Simulation summary

HfTi2Se [Cmcm] was studied in MACE-MPA-0 (machine-learned potential), where its lowest optical phonon at the zone centre (negative if imaginary) equals 68.32 cm⁻¹.
Within SevenNet-l3i5 (machine-learned potential), TiCoSi4 [R-3m] is found to have a bulk modulus of 121 GPa.
CuGe3As4 [Pmn21] was studied in DFT-PBEsol (remark: without LO-TO splitting), where its highest zone-center phonon equals 256 cm-1.
Sn substituting for In in In4PAsSb2 [I-42m] (1 in 16) was studied in DFT-r2SCAN, where its lattice constant a equals 6.347 Å, its lattice constant c equals 12.43 Å, its mean distance from the doped site to its 4 nearest neighbours equals 2.743 Å and its change in volume per atom equals 0.557 %.
a (110)-oriented V3Au2 surface [I4/mmm] (thickness t = 8.6 Å) was studied in TM (remark: doubtful: it includes the strain energy of another functional's geometry), where its surface energy equals 2.19 J/m2.
Au2Ag5Zn4 [C2/m] was studied in DFT-r2SCAN, where its density of states within about 0.4 eV of the Fermi level equals 0.224 states/eV per atom.
Within DFT-PBEsol, a gallium-for-zinc substitution (site 1 of 2) in Au10Zn2Bi [P-1] (sublattice concentration 1/4) is found to have a density of states within about 0.4 eV of the Fermi level of 0.342 states/eV per atom.
Fr3As [P63/mmc] was studied in DFT-r2SCAN, where its formation energy equals -0.34 eV/atom.